First-principles data

- AlAgLi2N2 (space group Pmn21): revPBE V/N 11.2 Å³/atom
- AgCuAl2 (space group Pmm2): GGA-PBEsol a-axis lattice constant 2.862 Å, b-axis lattice constant 4.190 Å, c-axis length 4.923 Å, density ρ 6.339 g cm⁻³, mean nearest-neighbour distance 2.647 Å